Simulation summary

[PBEsol on HSE06 geometries] SiO2 on Si(001) under 1.5% biaxial tension, interstitial H (charge -1; 5.3 Å into the amorphous SiO2 from the interface; nearest its centre are H at 0.0 Å, Si at 1.5 Å and O at 2.2 Å) in a stack (remark: atoms' shifts narrowly missed their lab check; one small model of the interface): O 1s ΔBE due to the defect (initial state, single atom, r = 4.0 Å from the defect centre) = -0.82 eV, Si 2p ΔBE due to the defect (initial state, single atom, r = 4.0 Å from the defect centre) = -1.02 eV
[PBEsol on HSE06 geometries] (100)-oriented orthorhombic HfO2 on amorphous SiO2, interstitial O (charge 0; 1.3 Å into the amorphous SiO2 from the interface; nearest its centre are O at 0.0 Å, O at 1.4 Å and Si at 1.7 Å) in a stack (remark: atoms' shifts narrowly missed their lab check; one small model of the interface): O 1s ΔBE due to the defect (initial state, single atom, r = 1.4 Å from the defect centre) = 1.60 eV, Si 2p ΔBE due to the defect (initial state, single atom, r = 1.7 Å from the defect centre) = -0.21 eV, defect-induced O 1s core-level binding energy shift (initial-state approximation, single atom at 2.6 Å from the defect centre, lower-valued of 2 groups there) = -0.08 eV, initial-state O 1s core-level shift (CLS) in binding energy due to the defect for a single atom at 2.6 Å from its centre (higher in value of 2 inequivalent sites there) = 0.11 eV, O 1s ΔBE due to the defect (initial state, single atom, r = 2.7 Å from the defect centre) = -0.02 eV, Hf 4f ΔBE due to the defect (initial state, single atom, r = 3.0 Å from the defect centre) = -0.18 eV